Calculated properties

| Crystal | Case | Functional | Remark | Fermi contact term for ⁶⁹Ga [MHz] | ⁶⁹Ga anisotropic hyperfine parameter b (A∥ = a + 2b) [MHz] |
|---|---|---|---|---|---|
| wurtzite gallium mononitride | platinum dopant on a gallium site, charge 0, spin 3/2, about C3v symmetry, nucleus: Ga with 4 N at 1.93 to 1.95 Å, 3.21 Å from the atom with the most spin, mean of 6 alike | PBEsol on HSE06 geometries | the isotropic part lacks core polarization | 0.25 | -0.97 |
| monoclinic gallia | nitrogen dopant on an oxygen site, charge +2, spin 1/2, on the O site with 3 Ga at a mean 1.91 Å, about C1 symmetry, nucleus: Ga with 5 O at 1.92 to 2.09 Å and 1 N at 2.10 Å, 2.1 Å from the atom with the most spin | r2SCAN on HSE06 geometries | the isotropic part lacks core polarization; in a test radical the isotropic part was over 25% off the all-electron value | -63.0 | 1.59 |